| crystal | space group | system | theory | remark | surface formation energy with respect to the bulk and H2 molecules [J/m2] |
|---|---|---|---|---|---|
| SnSiGe2 | Pmc21 | (010) surface, 21.3 Å film, hydrogen-capped | hybrid DFT (HSE06) | doubtful: it includes the strain energy of another functional's geometry | 0.341 |
| SiSn(10-10) | P-3m1, No. 164 | 14.7 Å film, hydrogen-capped | DFT (LDA) | doubtful: it includes the strain energy of another functional's geometry | 0.184 |
| SnGe2 | I41/amd | (001) surface, 9.0 Å film, hydrogen-capped | r2SCAN+D3(BJ)+SOC | doubtful: it includes the strain energy of another functional's geometry | 0.571 |
| SnGe3(100) | C2, No. 5 | 4.2 Å film, hydrogen-capped | BEEF-vdW | doubtful: it includes the strain energy of another functional's geometry | 0.447 |
| silicon(010) | P21/m, No. 11 | 9.6 Å film, hydrogen-capped | DFT (PBEsol) | - | 0.134 |
| Si2GeSn(010) | Fmm2, No. 42 | 19.4 Å film, hydrogen-capped | r2SCAN+SOC | doubtful: it includes the strain energy of another functional's geometry | 0.305 |
| Ge2Si(100) | P2/m, No. 10 | 10.3 Å film, hydrogen-capped | DFT (r2SCAN) | - | 0.425 |
| Sn3Ge2Si(010) | Cm, No. 8 | 8.6 Å film, hydrogen-capped | DFT (r2SCAN) | - | 0.389 |
| SnGe5 | P21/m | (001) surface, 10.1 Å film, hydrogen-capped | DFT (LDA) | doubtful: it includes the strain energy of another functional's geometry | 0.280 |
| SnGe(001) | P21, No. 4 | 15.1 Å film, hydrogen-capped | DFT (LDA) | doubtful: it includes the strain energy of another functional's geometry | 0.446 |
| Sn2GeSi(100) | Ama2, No. 40 | 8.5 Å film, hydrogen-capped | hybrid DFT (HSE06) | doubtful: it includes the strain energy of another functional's geometry | 0.156 |